* Nb cluster with 4 atoms on Al(111), most favorable adsorption geometry found, cluster unreacted with the surface: RPBE (remark: the same calculation in r2SCAN+rVV10 missed its lab check; rests on an intact structure that is metastable against reacting with the surface) binding energy per atom against isolated adatoms (positive if bound) 1.40 eV, energy to detach one atom as an isolated adatom 1.44 eV, energy per atom relative to the bulk metal 1.39 eV, binding energy per atom against free atoms (positive if bound) 5.00 eV
* cluster of 5 silver atoms on hydroxylated monoclinic HfO2(-111) with terminal and bridging OH densities of 2.3 and 2.3 per nm², most favorable adsorption geometry found, cluster unreacted with the surface: rev-vdW-DF2 (remark: the same calculation in r2SCAN+rVV10 missed its lab check) binding energy per atom against isolated adatoms (positive if bound) 1.04 eV, energy to detach one atom as an isolated adatom 1.07 eV, energy per atom relative to the bulk metal 1.11 eV, binding energy per atom against free atoms (positive if bound) 1.66 eV, energy to split into adsorbed clusters of 3 and 2 atoms 0.86 eV
* Co2 cluster adsorbed on clean alpha-MoO3(010), most favorable adsorption geometry found, cluster unreacted with the surface: r2SCAN+rVV10 (remark: this method missed its lab check; an atom lies within the surface; may include a change of the surface itself; includes the cost of raising sunken adatoms to the surface) binding energy per atom against isolated adatoms (positive if bound) -0.51 eV, energy to detach one atom as an isolated adatom -1.02 eV
* Ti_2 on TiN(111):NH, with NH in all sites of the next N layer, lowest-energy configuration found, surface reaction allowed: r2SCAN+rVV10 (remark: this method missed its lab check; it reacts with the surface, and a lower structure may well be missing; an idealized termination) binding energy per atom against isolated adatoms (positive if bound) -0.06 eV, energy per atom relative to the bulk metal -0.90 eV
* Pd3 cluster adsorbed on the bare (100) surface of distorted cubic TaN, most favorable adsorption geometry found, cluster unreacted with the surface: RPBE (remark: the same calculation in r2SCAN+rVV10 missed its lab check; a soft, vacancy-free slab, unlike the real crystal) binding energy per atom against isolated adatoms (positive if bound) 0.24 eV, energy to detach one atom as an isolated adatom 0.35 eV, binding energy per atom against free atoms (positive if bound) 2.64 eV
* a 2-atom Mg cluster on monolayer 1T-PtSe2, lowest form found, unreacted with the surface: rev-vdW-DF2 (remark: the same calculation in r2SCAN+rVV10 missed its lab check) binding energy per atom against isolated adatoms (positive if bound) -0.02 eV, energy to detach one atom as an isolated adatom -0.04 eV, energy per atom relative to the bulk metal 0.59 eV, binding energy per atom against free atoms (positive if bound) 0.79 eV
* Pt_6/RuO2(110) (clean surface), most favorable adsorption geometry found, cluster unreacted with the surface: r2SCAN+rVV10 (remark: this method missed its lab check; the slab's magnetism may be an artefact) binding energy per atom against isolated adatoms (positive if bound) 1.41 eV, energy to detach one atom as an isolated adatom 1.55 eV, energy per atom relative to the bulk metal 1.23 eV, binding energy per atom against free atoms (positive if bound) 4.88 eV, energy to split into adsorbed clusters of 4 and 2 atoms 2.55 eV, energy to split into adsorbed clusters of 3 and 3 atoms 2.83 eV
* manganese cluster (n = 4) on a monolayer MoSe2 support, most favorable adsorption geometry found, cluster unreacted with the surface: r2SCAN+rVV10 (remark: this method missed its lab check) binding energy per atom against isolated adatoms (positive if bound) 0.72 eV, binding energy per atom against free atoms (positive if bound) 1.60 eV
* a 5-atom Re cluster on α-cristobalite SiO2(101) with 2.4 OSiMe3 and 2.4 OH per nm², lowest form found, unreacted with the surface: rev-vdW-DF2 (remark: the same calculation in r2SCAN+rVV10 missed its lab check; an atom lies within the surface; may include a change of the surface itself; rests on an intact structure that is metastable against reacting with the surface) binding energy per atom against isolated adatoms (positive if bound) 3.91 eV, energy to detach one atom as an isolated adatom 5.19 eV
* Fe cluster with 6 atoms on Cu(111), most favorable adsorption geometry found, cluster unreacted with the surface: r2SCAN+rVV10 (remark: this method missed its lab check) binding energy per atom against isolated adatoms (positive if bound) 0.70 eV, energy to detach one atom as an isolated adatom 0.95 eV, energy per atom relative to the bulk metal 1.17 eV, binding energy per atom against free atoms (positive if bound) 3.72 eV, energy to split into adsorbed clusters of 4 and 2 atoms 1.45 eV, energy to split into adsorbed clusters of 3 and 3 atoms 1.20 eV
* Sb_6/RuAl(110) (clean surface), most favorable adsorption geometry found, cluster unreacted with the surface: RPBE (remark: the same calculation in r2SCAN+rVV10 missed its lab check) binding energy per atom against isolated adatoms (positive if bound) 0.02 eV, energy to detach one atom as an isolated adatom 0.01 eV, binding energy per atom against free atoms (positive if bound) 3.62 eV, energy to split into adsorbed clusters of 4 and 2 atoms 0.02 eV, energy to split into adsorbed clusters of 3 and 3 atoms 0.14 eV
* Sn cluster with 6 atoms on Ag(111), most favorable adsorption geometry found, cluster unreacted with the surface: DFT-PBEsol (remark: the same calculation in r2SCAN+rVV10 missed its lab check) binding energy per atom against isolated adatoms (positive if bound) 0.63 eV, energy to detach one atom as an isolated adatom 0.71 eV, energy to split into adsorbed clusters of 4 and 2 atoms 0.75 eV, energy to split into adsorbed clusters of 3 and 3 atoms 0.69 eV